Calculated properties

With DFT (PBEsol), we obtain for the band of the rock of CH3 bonded to Si (mixed with the antisymmetric Si-C stretch of CH3 bonded to Si; the 2nd highest in wavenumber of 3 such; 2 modes per cell) at the reacting site after the step SiMe3(NMe2) → SiMe3* + NMe2* on pristine (010) face of beta-Ga2O3 (supercell cross-section 1.4 nm²) (remark: not checked against measurements; the product may have lower forms) a surface-normal component of the infrared intensity per cell of 4.0 km/mol.
With rev-vdW-DF2, we obtain for an ordered monolayer of the amine C12H27N (R-NH2 → RNH2*, R = dodecyl) on bare GaN(10-10) surface (surface density 2.43 molecules per nm², 2 in each cell) (remark: this kind of calculation missed its lab check; such changes were mostly too negative; protons moved, so the layer isn't quite the equation's product) a ΔΦ (vacuum level shift, no band bending) of -0.89 eV.